## Zr₂Hf₅C₃N₄ in Cm, Ti_Zr center (next to 3 C and 3 N), site fraction 1/6
DFT (r2SCAN) results
ΔE_sub: 0.39 eV

## Cu₅Au₆ in Immm, Cd_Au center (next to 5 Au and 6 Cu), site fraction 1/18
hybrid DFT (HSE06) results
ΔE_sub: -0.17 eV

## Ni₈Co in I4/mmm
DFT (PBEsol) results
a-axis lattice constant: 7.345 Å
lattice parameter c: 3.463 Å

## Cd₂Tl₃I₇ (010) surface in Pbam, slab thickness = 7.4 Å
DFT (PBEsol) results
conduction band minimum below the vacuum level: 3.67 eV

## Ta3Ti2VC6 in P-1, neutral N interstitial, 24-atom cell, from the pure elements
hybrid DFT (HSE06) results
remark: doubtful: it includes the strain energy of another functional's geometry
ΔEf: 4.36 eV

## In4GaP4Sb in Imm2, (010) surface, 6.3 Å film
PET-OMat-S+D3(BJ) (machine-learned potential) results
surface formation energy: 0.75 J m-2

## ZnCo₂Y₂ in Immm, Pt_Co center, site fraction 1/12
DFT (PBEsol) results
remark: doubtful: it relaxed to a cell whose proportions differ from the given one's by over 8%
DOS within ~0.4 eV of EF: 0.792 states/eV per atom
spin polarization near EF: -2.85 %
net μ_spin per cell: 0.725 μ_B
maximum spin magnetic moment on a single atom: 0.394 μ_B

## MgB in R-3m, neutral B vacancy, 52-atom cell
DFT (r2SCAN) results
DOS within ~0.4 eV of EF: 0.189 states/eV per atom

## ordered ScRh₂In₀.₅Al₀.₅ in P4/mmm
HISS results
DOS within ~0.4 eV of EF: 0.149 states/eV per atom

## Co₃Si in P6₃/mmc, Cr_Co center, site fraction 1/18
mBEEF results
remark: doubtful: it includes the strain energy of another functional's geometry
ΔE_sub: -0.24 eV

## CoCrHf in Amm2, Vac_Cr[0] center (next to 2 Co, 4 Cr and 6 Hf), supercell size: 36 atoms, reference: pure elements
hybrid DFT (HSE06) results
remark: doubtful: it includes the strain energy of another functional's geometry
ΔEf: 1.73 eV

## BiSc₃S₆ in P2₁/m
DFT (PBEsol) results
ΔEf: -1.55 eV per atom

## TiTe₅ in Cmcm, 2D sheet, 2-layer stack
HISS results
DOS within ~0.2 eV of EF: 0.069 states/eV per atom

## Ag2CO3 in P21/m, Sn substituting for Ag, 1 in 12
PET-OMat-S (machine-learned potential) results
ΔE_sub: -0.81 eV

## Mg2Pb3GeSn2Se8 in C2/m
GW (G0W0 from r2SCAN) results
calculated energy gap: 0.71 eV

## B₂NP (100) surface in P4̄m2, slab thickness = 13.0 Å
BEEF-vdW results
IP: 5.29 eV

## AlAg₂AsS₄ in P1, Sn_As center, site fraction 1/4
DFT (PBEsol) results
remark: doubtful: the moment doesn't fit the electron count, so bands are partly filled on this k-mesh
net μ_spin per cell: 0.882 μ_B
maximum spin magnetic moment on a single atom: 0.138 μ_B

## NbNi2Al3 in P4/mmm
PET-OMat-S (machine-learned potential) results
bulk elastic modulus: 155 GPa

## KNa2YI6 in R3
DFT (r2SCAN) results
a-axis lattice constant: 8.064 Å
lattice parameter c: 22.25 Å

## Sn₃Ta₂S₂Se₈ in P3m1
DFT-LDA results
DOS within ~0.4 eV of EF: 0.317 states/eV per atom

## Ga₄Co₃Mn in P4/mmm, Ni_Co center (8-fold site), site fraction 1/12
PET-OMat-S (machine-learned potential) results
ΔE_sub: -0.13 eV

## VP₂O₇ in P2₁, Nb_V center, site fraction 1/4
DFT (PBEsol) results
DOS within ~0.4 eV of EF: 0.271 states/eV per atom
spin polarization near EF: 99.71 %
net μ_spin per cell: 4 μ_B
maximum spin magnetic moment on a single atom: 1.130 μ_B

## AuMgF₅ in P1̄, Mgᵢ[0] center, supercell size: 28 atoms, reference: pure elements
DFT (r2SCAN) results
remark: doubtful
ΔEf: -5.37 eV

## ordered Sc₀.₆₂₅Al₀.₃₇₅N in P2/m, Vac_Sc[0] center (site 2 of 4), simulation box of 32 atoms
DFT (PBEsol) results
remark: doubtful
net μ_spin per cell: 0.136 μ_B
maximum spin magnetic moment on a single atom: 0.025 μ_B

## rhombohedral chromium(III) chloride, 2D sheet, 1-layer slab
r2SCAN+rVV10 results
average nearest-neighbor distance: 2.345 Å
thickness between the outermost atoms: 2.674 Å
a-axis lattice constant: 5.955 Å

## Cd2TiO4 in P4322
DFT (r2SCAN) results
a-axis lattice constant: 6.483 Å
lattice parameter c: 8.756 Å
crystal density: 6.077 g/cm3
average nearest-neighbor distance: 2.034 Å
average distance from Ti to its 6 nearest neighbors: 1.982 Å

## Nb₃SiN (110) surface in Cmcm, slab thickness = 12.5 Å
MGGAC results
WF: 3.88 eV

## RuSr₃NaO₆ in R3̄c
r2SCAN50 results
remark: not the ground state
calculated maximum bandgap in the neighbourhood of the Fermi energy: 6.286 eV
calculated HOMO-LUMO gap: 6.286 eV
maximum spin magnetic moment on a single atom: 2.097 μ_B

## Heusler GaNi₂Sc
DFT (PBEsol) results
DOS within ~0.4 eV of EF: 0.647 states/eV per atom

## Zn₃Au₃Ti in R3̄
PBEsol+DMFT results
largest long-lived d-shell local moment in the paramagnetic state: 0.649 μ_B
maximum short-time (τ = 0) d-shell moment: 1.783 μ_B
mass enhancement m*/m: 1.473

## Ti2CoZn in P4/mmm, (110) surface, 10.6 Å film
DFT (r2SCAN) results
average nearest-neighbor distance: 2.547 Å
z_max − z_min of the slab's atomic positions: 8.697 Å
minimum distance between any two atoms: 2.403 Å

## Sn₆CuAu₃Ni₂ in P3̄m1, Vac_Sn[0] center (site 1 of 3), supercell size: 36 atoms, reference: pure elements
DFT (r2SCAN) results
ΔEf: 1.32 eV